Task: estimate the LAK result for AlBP2 (P-4m2) (remark: doubtful: the cell and its end members may not have kept one structure).
Answer: formation energy referenced to the F4̄3m phases of BP and AlP 286.4 meV/atom